L21 MnPd2In(110) slab, 6.7 Å thick by AM05 (remark: doubtful) => near-EF spin polarization -28.74 %
LaNiO3 [R-3c], Fe substituting for Ni, 1 in 8 by r2SCAN => near-EF spin polarization 91.50 %, total magnetization of the cell 12 μ_B, maximum local spin moment 3.358 μ_B
Sc2C [P-3m1], Sc-site Fe, 1-in-18 replacement by HSE06 => near-EF spin polarization -13.61 %, total magnetization of the cell 2.422 μ_B, maximum local spin moment 3.325 μ_B
Mn2PtNi9 [P-3m1], (0001) surface, 18.4 Å film by r2SCAN (remark: doubtful) => near-EF spin polarization -59.10 %
Fe2PtPdNi2 [P4/mmm], (110) surface, 5.6 Å film by r2SCAN (remark: doubtful) => near-EF spin polarization -69.67 %
Mg4MnNi7 [P2/m], dopants on mutually distant sites by MS1 (remark: doubtful) => near-EF spin polarization -11.64 %, total magnetization of the cell 11.82 μ_B
VPt2S4Te2 [C2/m], sheet, number of layers: 2 by HISS (remark: doubtful) => near-EF spin polarization 14.04 %
TaMn2Si [Fm-3m], Si-site Zn, 1-in-8 replacement by HSE06 => near-EF spin polarization -99.83 %, total magnetization of the cell 10 μ_B
CeOBiS2 [P4/nmm] by PBEsol => near-EF spin polarization 84.38 %, maximum local spin moment 0.659 μ_B
V4FeGe3 [C2/c], Fe-site Os, 1-in-4 replacement by r2SCAN (remark: doubtful: the cells may be in different spin or electronic states, so their differences needn't come from the stated change) => near-EF spin polarization 0.03 %, total magnetization of the cell 8.945 μ_B
HoAu2 [I4/mmm], (001) surface, 4.5 Å film by HSE06 => near-EF spin polarization 13.44 %, maximum local spin moment 4.075 μ_B
ScCu2O4 [C2/c], Sc-site Zr, 1-in-4 replacement by r2SCAN => near-EF spin polarization 94.08 %, total magnetization of the cell 5 μ_B, maximum local spin moment 0.454 μ_B